A surface Ta atom (bonded to 5 N, and to 2 C of the adsorbate; 0.6 Å below the adsorbate-free surface's top heavy atom) beside intact adsorbed aniline on clean c-TaN(100) with a distorted structure (surface concentration Γ = 0.65 nm⁻²) was studied in r2SCAN+rVV10 (remark: the thin slab distorts; the surface is metastable, as it has a lower form), where its minimum Ta–N bond length equals 2.19 Å, its longest Ta–N bond length equals 2.35 Å, its minimum Ta–C bond distance to the adsorbed species equals 2.43 Å and its maximum Ta–C bond distance to the adsorbate equals 2.74 Å.